{"formula": "AsBr₃Ca₃", "sg": "Pm3̄m, no. 221", "xc": "r²SCAN+rVV10", "total magnetic moment per atom [μB/atom]": 0.00}
{"formula": "Li₂NaPS₄", "sg": "Pna2₁, no. 33", "case": "temperature: 300", "xc": "Boltzmann equation in r²SCAN", "directionally averaged lattice contribution to the thermal conductivity at 300 K (DFT, r2SCAN) [W/mK]": 0.91, "worst-direction phonon thermal conductivity k_ph at 300 K (Boltzmann transport, r2SCAN) [W/mK]": 0.77, "ratio of κ_L in the most conductive direction to that in the least conductive at 300 K (Boltzmann transport, r²SCAN)": 1.54, "average phonon linewidth-to-frequency ratio at 300 K from the Boltzmann transport equation with r2SCAN [%]": 4.6, "coherence fraction κ_C/(κ_P + κ_C) at 300 K from r2SCAN BTE calculations [%]": 28}